Computed values

Q: What does rev-vdW-DF2 give for adsorbed NH2NH on Mo(321) with preadsorbed I at 5.4 atoms/nm² (1.11 nm² cell) (remark: the layer rearranges into a higher form than its reference, and a lower one may exist)?
A: The closest N(ads)–Mo(surf) contact is 2.15 angstrom, the N–H bond length in the adsorbate is 1.03 angstrom and the N–N bond length in the adsorbate is 1.45 angstrom.